Calculated properties

r2SCAN+rVV10 predicts that PrMnO4 (I41/amd) has a CB to CB+1 separation ΔE at the CBM k-point of 0.57 eV, a closest approach in energy of the top valence band to the next lower band around the VBM of 0.06 eV, a mh* along the lightest direction of 1.59 m0, a maximum eigenvalue of the hole effective-mass tensor of 10.41 m0, a splitting between the spin-up and spin-down valence band maxima of 0.00 eV and a splitting between the top two valence bands at the VBM of 0.16 eV. r2SCAN+rVV10 gives CaGa4O7 (C2/c) a CB to CB+1 separation ΔE at the CBM k-point of 2.98 eV, a closest approach in energy of the top valence band to the next lower band around the VBM of 0.23 eV, a mh* along the lightest direction of 1.00 m0, a splitting between the spin-up and spin-down valence band maxima of 0.00 eV and a splitting between the top two valence bands at the VBM of 0.31 eV. r2SCAN meta-GGA predicts that Ca2Ni3O8 (C2/m) has a CB to CB+1 separation ΔE at the CBM k-point of 0.38 eV, a closest approach in energy of the top valence band to the next lower band around the VBM of 0.05 eV, a mh* along the lightest direction of 3.59 m0, a maximum eigenvalue of the hole effective-mass tensor of 17.11 m0, a splitting between the spin-up and spin-down valence band maxima of 0.00 eV and a splitting between the top two valence bands at the VBM of 0.13 eV. r2SCAN+rVV10 gives Sr3Al2O6 (tristrontium aluminate) (R-3m) a CB to CB+1 separation ΔE at the CBM k-point of 1.52 eV, a closest approach in energy of the top valence band to the next lower band around the VBM of 0.09 eV, a mh* along the lightest direction of 1.39 m0, a splitting between the spin-up and spin-down valence band maxima of 0.00 eV and a splitting between the top two valence bands at the VBM of 0.19 eV. r2SCAN+rVV10 gives orthorhombic yttrium orthoaluminate a CB to CB+1 separation ΔE at the CBM k-point of 0.21 eV, a closest approach in energy of the top valence band to the next lower band around the VBM of 0.00 eV, a mh* along the lightest direction of 1.73 m0, a maximum eigenvalue of the hole effective-mass tensor of 3.86 m0, a splitting between the spin-up and spin-down valence band maxima of 0.00 eV and a splitting between the top two valence bands at the VBM of 0.01 eV. r2SCAN+rVV10 gives AlVO3 (R-3) a CB to CB+1 separation ΔE at the CBM k-point of 0.28 eV, a closest approach in energy of the top valence band to the next lower band around the VBM of 0.26 eV, a mh* along the lightest direction of 3.83 m0, a maximum eigenvalue of the hole effective-mass tensor of 10.8 m0, a splitting between the spin-up and spin-down valence band maxima of 0.00 eV and a splitting between the top two valence bands at the VBM of 0.32 eV. r2SCAN+rVV10 predicts that Sr2FeTaO6 (C2/m) has a CB to CB+1 separation ΔE at the CBM k-point of 0.04 eV, a closest approach in energy of the top valence band to the next lower band around the VBM of 0.00 eV, a mh* along the lightest direction of 2.15 m0, a maximum eigenvalue of the hole effective-mass tensor of 2.62 m0, a splitting between the spin-up and spin-down valence band maxima of 0.00 eV and a splitting between the top two valence bands at the VBM of 0.08 eV. r2SCAN meta-GGA gives KSbO3 (R-3) a CB to CB+1 separation ΔE at the CBM k-point of 2.89 eV, a closest approach in energy of the top valence band to the next lower band around the VBM of 0.00 eV, a mh* along the lightest direction of 6.49 m0, a maximum eigenvalue of the hole effective-mass tensor of 19.83 m0, a splitting between the spin-up and spin-down valence band maxima of 0.00 eV and a splitting between the top two valence bands at the VBM of 0.13 eV. r2SCAN+rVV10 predicts that CaPrCrO4 (Cmc21) has a CB to CB+1 separation ΔE at the CBM k-point of 0.31 eV, a closest approach in energy of the top valence band to the next lower band around the VBM of 0.33 eV, a mh* along the lightest direction of 1.99 m0, a splitting between the spin-up and spin-down valence band maxima of 0.00 eV and a splitting between the top two valence bands at the VBM of 0.45 eV. r2SCAN meta-GGA predicts that In2SnO5 (Pnnm) has a CB to CB+1 separation ΔE at the CBM k-point of 2.66 eV, a closest approach in energy of the top valence band to the next lower band around the VBM of 0.00 eV, a mh* along the lightest direction of 0.71 m0, a maximum eigenvalue of the hole effective-mass tensor of 17.99 m0, a splitting between the spin-up and spin-down valence band maxima of 0.00 eV and a splitting between the top two valence bands at the VBM of 0.00 eV. r2SCAN meta-GGA predicts that Mg2ZnO3 (P-3m1) has a CB to CB+1 separation ΔE at the CBM k-point of 3.47 eV, a closest approach in energy of the top valence band to the next lower band around the VBM of 0.00 eV, a mh* along the lightest direction of 2.15 m0, a maximum eigenvalue of the hole effective-mass tensor of 5.95 m0, a splitting between the spin-up and spin-down valence band maxima of 0.00 eV and a splitting between the top two valence bands at the VBM of 0.00 eV. r2SCAN meta-GGA gives PbSn(BO3)2 (R-3) a CB to CB+1 separation ΔE at the CBM k-point of 1.68 eV, a closest approach in energy of the top valence band to the next lower band around the VBM of 0.61 eV, a mh* along the lightest direction of 1.66 m0, a maximum eigenvalue of the hole effective-mass tensor of 2.35 m0, a splitting between the spin-up and spin-down valence band maxima of 0.00 eV and a splitting between the top two valence bands at the VBM of 0.97 eV. r2SCAN+rVV10 gives CoC2N4H2 (Pnnm) a CB to CB+1 separation ΔE at the CBM k-point of 0.38 eV, a closest approach in energy of the top valence band to the next lower band around the VBM of 0.00 eV, a mh* along the lightest direction of 2.88 m0, a maximum eigenvalue of the hole effective-mass tensor of 4.69 m0, a splitting between the spin-up and spin-down valence band maxima of 0.22 eV and a splitting between the top two valence bands at the VBM of 0.63 eV. r2SCAN meta-GGA gives Ca2CdZnS4 (I-42m) a CB to CB+1 separation ΔE at the CBM k-point of 1.07 eV, a closest approach in energy of the top valence band to the next lower band around the VBM of 0.00 eV, a mh* along the lightest direction of 2.21 m0, a maximum eigenvalue of the hole effective-mass tensor of 3.39 m0, a splitting between the spin-up and spin-down valence band maxima of 0.00 eV and a splitting between the top two valence bands at the VBM of 0.00 eV. r2SCAN+rVV10 predicts that MgZn4O5 (P3m1) has a CB to CB+1 separation ΔE at the CBM k-point of 0.72 eV, a closest approach in energy of the top valence band to the next lower band around the VBM of 0.00 eV, a mh* along the lightest direction of 1.45 m0, a splitting between the spin-up and spin-down valence band maxima of 0.00 eV and a splitting between the top two valence bands at the VBM of 0.00 eV. r2SCAN meta-GGA gives CaB2C6 (Amm2) a CB to CB+1 separation ΔE at the CBM k-point of 2.65 eV, a closest approach in energy of the top valence band to the next lower band around the VBM of 2.94 eV, a mh* along the lightest direction of 0.12 m0, a maximum eigenvalue of the hole effective-mass tensor of 2.78 m0 and a splitting between the spin-up and spin-down valence band maxima of 0.00 eV.